First-principles data

[ωB97X-D3(BJ)] the reactant complex of the gas-phase ligand exchange SiH(N(CH3)2)3 + Zn(C2H5)2 → Si(CH2CH3)(N(CH3)2)3 + ZnH(C2H5), singlet: separation of the zinc and hydrogen atoms between which the reaction forms a bond = 3.30 Å, Zn-H Mayer bond order (bond formed by the reaction) = 0.00